Computed values

Q: What does r2SCAN meta-GGA give for the (121) surface of Ca₂FeTaO₆ [P2₁/m, no. 11]?
A: The specific surface energy is 1.15 J/m2.

Q: What does r2SCAN meta-GGA give for Li₇Mg₂ [P-31m, no. 162]?
A: The volumetric mass density is 0.86 g/cm^3, the formation energy with respect to competing phases is 5 meV/atom, the atomisation energy per atom is 1.63 eV atom⁻¹ and the electronic density of states at the Fermi level N(E_F) is 0.41 per eV per atom.

Task: estimate the r2SCAN+rVV10 result for the (10-11) surface of Ca₃AsP₂ [P-62m, no. 189].
Answer: specific surface energy 1.00 J/m2

Q: What does r2SCAN meta-GGA give for Li₅MgIn₂ [R-3m, no. 166] (spin-orbit: if heavy)?
A: The minimum over directions of the phonon-limited resistivity ρ at 300 K (r2SCAN, with SOC correction if any) is 10.55 μΩ-cm, the ρ_max/ρ_min over directions (r2SCAN, SOC-corrected where applicable) is 1.15, the r2SCAN Ziman electron-phonon resistivity at 77 K, SOC-corrected where applicable is 1.75 μΩ-cm, the relative increase in electron-phonon resistivity with temperature at 300 K in r²SCAN (spin-orbit correction included, if any) is 0.375 % per K, the Drude transport lifetime τ_tr at T = 300 K is 10.5 fs and the intraband plasma energy at the r2SCAN level is 6.49 eV.

Q: What does r2SCAN with independent particles and HSE06's gap, at long wavelengths give for AlN?
A: The zero-frequency birefringence at the independent-particle level is 0.036 and the index of refraction n(λ → ∞) at the independent-particle level is 1.99.
Measurements on it find a refractive index of 2.15 (wurtzite, 300 K, infrared).

Task: estimate the r2SCAN meta-GGA result for AgAuTe₄ [P2/c, no. 13].
Answer: luminous transmittance in daylight (10 nm film) 20 %, plasmonic figure of merit −ε′/ε″ at 633 nm 0.00, 633 nm reflectivity 53 % and reflectivity difference ΔR between polarisations at λ = 633 nm 11 points

Task: estimate the DD-r2SCANH result for calcium ferrite-type MgAl₂O₄ [Pnma, no. 62].
Answer: calculated bandgap energy 9.18 eV

Task: estimate the r2SCAN+rVV10 result for Bi₂Te₂S [R-3m, no. 166].
Answer: aa component of the lattice thermal conductivity tensor at 300 K (BTE with r2SCAN force constants) 2.73 W/m-K, κ_ph(300 K) parallel to b from the Peierls–Boltzmann equation at the r²SCAN level 2.73 W/m-K, lattice thermal conductivity along [001] at 300 K obtained by solving the BTE with r2SCAN force constants 0.79 W/m-K, Λ_50 at 300 K (phonon BTE, r2SCAN) 33.4 nm, mean κ_lat at 300 K with no phonon–isotope scattering (r2SCAN phonon BTE) 2.09 W/m-K and τ_4ph⁻¹/τ_tot⁻¹ for heat-carrying modes (r2SCAN-BTE, T = 300 K) 10.0 %

Task: estimate the r2SCAN meta-GGA result for Ca₃MoO₆ [Cmc2₁, no. 36].
Answer: compression modulus 58 GPa

Task: estimate the r2SCAN meta-GGA result for the (100) surface of Ca2HfO4 [C2/m].
Answer: specific surface energy 0.77 J/m2

Q: What does r2SCAN meta-GGA give for LaYBi [P4/nmm, no. 129]?
A: The largest local moment is 0.19 Bohr magnetons, the J_s is 0.02 T and the abs(P(E_F)) is 42 %.

Q: What does DD-RSH-CAM with spin-orbit coupling give for Ga₂Ge₄O₁₁ [P-1, no. 2]?
A: The calculated bandgap energy is 6.36 eV.

Q: What does r2SCANh give for Tl₂MoO₄ [C2, no. 5]?
A: The magnetic moment is 0.00 μ_B/atom.

Q: What does DFT (PBEsol) give for ScRu₂B₃ [Cmcm, no. 63]?
A: The calculated bandgap energy is 0.00 eV.

Q: What does r2SCAN, harmonic give for ThNiSn [F-43m, no. 216] (element: Ni)?
A: The one-dimensional root-mean-square displacement of nickel at 298 K from r2SCAN is 0.095 Å.

Task: estimate the anisotropic Eliashberg theory in r2SCAN result for BaPtGa [P2₁3, no. 198].
Answer: anisotropic Eliashberg T_c (r2SCAN) 1.0 K

Task: estimate the HSE06 hybrid DFT result for CuSbS₃ [R-3, no. 148].
Answer: calculated E_g^dir 0.93 eV

Task: estimate the r2SCAN meta-GGA result for ternary skutterudite Rh₂Ge₃Se₃ [R-3, no. 148].
Answer: formation enthalpy -0.55 eV atom⁻¹

Task: estimate the r2SCAN meta-GGA result for Sr2Al7Ge [P4mm].
Answer: r2SCAN resistivity of a square wire of width 8 nm at 300 K, including any spin-orbit correction 32.4 μΩ-cm, Drude momentum relaxation time of electrons at 300 K in r2SCAN, with any spin-orbit coupling correction included 8.5 fs, r2SCAN Ziman electron-phonon resistivity at 77 K, SOC-corrected where applicable 4.35 μΩ-cm, r²SCAN intraband plasma frequency with spin-orbit coupling correction, if any 4.67 eV, relative increase in electron-phonon resistivity with temperature at 300 K in r²SCAN (spin-orbit correction included, if any) 0.366 % per K and ρ_max/ρ_min over directions (r2SCAN, SOC-corrected where applicable) 6.24

Task: estimate the r2SCAN meta-GGA result for BiTiO₄ [P-1, no. 2].
Answer: magnetic moment 0.00 μ_B/atom

Q: What does r2SCAN+rVV10 give for Te₄O₉ [R-3, no. 148]?
A: The magnetic moment is 0.00 μ_B/atom.

Task: estimate the r2SCAN meta-GGA result for Ba₂Hf₇O₁₆ [R-3, no. 148].
Answer: aa component of the lattice thermal conductivity tensor at 300 K (BTE with r2SCAN force constants) 3.90 W/m-K, κ_ph(300 K) parallel to b from the Peierls–Boltzmann equation at the r²SCAN level 3.90 W/m-K, lattice thermal conductivity along [001] at 300 K obtained by solving the BTE with r2SCAN force constants 6.01 W/m-K, Λ_50 at 300 K (phonon BTE, r2SCAN) 29.1 nm, mean κ_lat at 300 K with no phonon–isotope scattering (r2SCAN phonon BTE) 4.61 W/m-K and τ_4ph⁻¹/τ_tot⁻¹ for heat-carrying modes (r2SCAN-BTE, T = 300 K) 9.0 %

Task: estimate the r2SCAN meta-GGA result for Nb₄BeC₂ [Cmcm, no. 63].
Answer: clean-limit λ_L (r2SCAN, SOC-corrected where applicable) 76 nm, r2SCAN superconducting coherence length in the clean limit, including any spin-orbit correction 2195 nm, product λ⟨ω²⟩ of EPC constant and mean square phonon frequency in r2SCAN, with any SOC correction 534 meV² and ω_log (r2SCAN, with any SOC correction) 26.8 meV

Task: estimate the r2SCAN meta-GGA result for MgSnF₆ [R-3, no. 148] (no spin).
Answer: average volume per atom 13.3 Å³ per atom

Q: What does the Boltzmann equation for a metal (r2SCAN, scaled by Ziman's formula, with PBEsol's spin-orbit correction) give for Sc₃TlO [Pm-3m, no. 221]?
A: The resistivity due to phonon scattering at 77 K, calculated with Ziman's formula is 3.75 μΩ-cm.

Q: What does HSE06 hybrid DFT give for berthierite (FeSb₂S₄) [Pnma, no. 62]?
A: The calculated E_g^dir is 1.81 eV and the calculated band gap including spin-orbit coupling is 1.75 eV.

Q: What does Boltzmann equation in r2SCAN give for hexagonal YInO₃ [P6₃cm, no. 185]?
A: The fraction of the phonon thermal conductivity carried by interband tunneling at 300 K (r2SCAN BTE) is 4.37 %, the r2SCAN Boltzmann-transport lattice thermal conductivity anisotropy (highest/lowest direction) at 300 K is 1.10, the 300 K lattice thermal conductivity (LTC) in the lowest-κ direction from r2SCAN Boltzmann transport calculations is 12.12 W/m-K, the average frequency-normalised phonon linewidth at 300 K (Boltzmann transport, r2SCAN) is 1.76 % and the r2SCAN BTE lattice thermal conductivity at 300 K, averaged over x, y and z is 12.52 W/m-K.

Task: estimate the AMSET without the carriers' screening of phonons (r2SCAN's bands fitted to HSE06's, with spin-orbit coupling) result for MgHgS₂ [P-4m2, no. 115].
Answer: AMSET electron drift mobility at T = 600 K 42 cm²/Vs, maximum n-type power factor at 600 K (AMSET) 2.4 μW/(cm K²), S (AMSET, n_e = 10¹⁹ cm⁻³, T = 600 K) -192 μV/K, maximum figure of merit zT under electron doping at 600 K using an assumed lattice thermal conductivity 0.13, μ_e (AMSET, 600 K, second-best axis) 44 cm²/Vs and intrinsic electron–polar-phonon scattering rate at 600 K 189.6 per ps

Task: estimate the r2SCAN meta-GGA result for Ba₃CdNb₂O₉ [P-3m1, no. 164].
Answer: rigidity modulus 71 GPa and E-modulus 182 GPa

Task: estimate the DFT (PBEsol) result for LaSnBi [Cmcm, no. 63].
Answer: volumetric mass density 8.60 g/cm^3, formation energy with respect to competing phases 2 meV/atom and electronic density of states at the Fermi level N(E_F) 0.41 per eV per atom

Q: What does r2SCAN meta-GGA give for the (001) surface of ScCoNiSi₃ [I4/mmm, no. 139] (no spin)?
A: The workfunction is 5.21 eV.

Task: estimate the r2SCAN meta-GGA result for ScInN₂ [Pna2₁, no. 33].
Answer: compression modulus 143 GPa